Crystal  Symmetry  Theory  Result
Cr2O8PaZn  No. 22  HSE06  max abs(m) in Cr atomic spheres 1.49 Bohr magnetons
HoK2O8PW  No. 73  r2SCAN  formation energy -2.8 eV per atom
Pd3Te4  No. 166  r²SCAN+rVV10  V/N 23 Å^3/atom
Ni2ScTi2  No. 127  r2SCAN  d(log moment)/d(log volume) 3.01; bulk modulus of elasticity 129 GPa
Ca5Ga2Sb  I4/mcm  r2SCAN  ρλ figure of merit along the worst transport axis 58.9 ×10⁻¹⁶ Ω m²; transport spin polarization -20 %
Al20CeV2  No. 227  r2SCAN  ω_p 2.73 eV; v_F,rms 3.45 ×10⁵ m/s; ρ·λ 25.6 ×10⁻¹⁶ Ω m²
B2Sc2Zn  No. 65  r2SCAN  B–B nearest-neighbor distance 1.74 Å; Sc–B nearest-neighbor distance 2.47 Å; Zn–B nearest-neighbor distance 2.63 Å
C12H16N6NiO2S2  No. 2  r²SCAN+rVV10  formation energy -0.2 eV per atom